Within r2SCAN+rVV10, a t-Hf0.5Zr0.5O2 (101) slab in vacuum (P42/nmc, 6 cation layers) (indexed on a 3.6 × 3.6 × 5.2 Å cell, Hf and Zr in alternate planes, bare, doped with 1 Sr for Hf and 1 O vacancy per 45 Å² cell, dopants in the outermost cation layer) (remark: this method missed its lab check; the doped film is only metastable; the doped film is only metastable with the dopants in the middle) is found to have a segregation energy from the film's middle (negative if favorable) of -3.317 eV per Sr.